Computed values

| Compound | Space group | Method | Result |
|---|---|---|---|
| La-Mg compound LaMg8 | I4/mmm, No. 139 | DFT (r2SCAN) | bare plasma frequency ω_pl 4.08 eV; √⟨v_F²⟩ 7.47 ×10⁵ m/s; ρ_0 × λ 24.2 ×10⁻¹⁶ Ω m²; lowest plasma frequency ω_p 3.48 eV; ħω_p (max) 5.08 eV; ρ_0λ along the best axis 15.5 ×10⁻¹⁶ Ω m² |
| MgMnO3 | Pnma | r2SCAN+U | calculated E_g^dir 1.70 eV |
| TiPt4In | Cmcm | DFT (r2SCAN) | interband ε_2 at 3 eV 22; interband ε_2 at 5 eV 6.7 |
| Pd-Ag-Au compound Pd3Ag2Au4 | C2/m, No. 12 | DFT (r2SCAN) | average Bader charge of Pd 0.01 e; average Bader charge of Ag 0.25 e; average Bader charge of Au -0.14 e |
| CaHf(BO3)2 | R-3, No. 148 | DFT (r2SCAN) | hole effective mass m_h* in the (001) plane 1.7 m₀; hole effective mass along [001] 5.5 m₀ |
| kotulskite (palladium monotelluride) | P6_3/mmc, No. 194 | DFT (r2SCAN) | volume-normalised absorption cross-section of a small spherical particle in water over 400–700 nm 35 μm²/μm³; volume-normalised absorption cross-section of a small spherical particle in water over 700–1350 nm 3.4 μm²/μm³ |
| CsPaMoO6 (cesium protactinium molybdenum oxide) | Imma, No. 74 | DFT (r2SCAN) | EFG tensor eigenvalue V_zz for Mo 4.50 ×10²¹ V/m²; Mo-site field-gradient asymmetry parameter 0.11; magnitude of C_Q(Mo) 2.39 MHz; highest nuclear quadrupole resonance frequency of molybdenum 0.716 MHz |
| Ti4FeIr3 | I4/mmm | DFT (r2SCAN) | magnitude of the Fe spin magnetic moment with spin-orbit coupling 2.31 μB |